{"formula": "dissociation of adsorbed SiH4 into adsorbed SiH3 and H on (CH3)3CN-precovered Mo(110) (2.9 (CH3)3CN per nm²)", "case": "1.75 nm² surface supercell", "xc": "harmonic transition-state theory on RPBE//rev-vdW-DF2", "remark": "an adsorbed state may be short-lived", "log10 of the reverse rate constant in s⁻¹ at 300 °C, per site at unit coverages": 6.2}